At the r2SCAN level, As₂Si₂TaZr (space group P4mm, tetragonal) shows an EFG tensor eigenvalue Vzz for Zr of 0.53 ×10²¹ V/m², an EFG asymmetry parameter η at the Zr site of 0.00, an absolute value of eQV_zz/h at the zirconium nucleus of 2.25 MHz, a highest Zr NQR frequency of 0.674 MHz, an EFG tensor eigenvalue Vzz for Ta of -12.8 ×10²¹ V/m² and an EFG asymmetry parameter η at the Ta site of 0.00. According to r2SCAN, Gd₆MnS₁₄Si₂ (space group P3, trigonal) has an EFG tensor eigenvalue Vzz for Mn of -0.16 ×10²¹ V/m², an EFG asymmetry parameter η at the Mn site of 0.00, an absolute value of eQV_zz/h at the manganese nucleus of 1.27 MHz and a highest Mn NQR frequency of 0.382 MHz.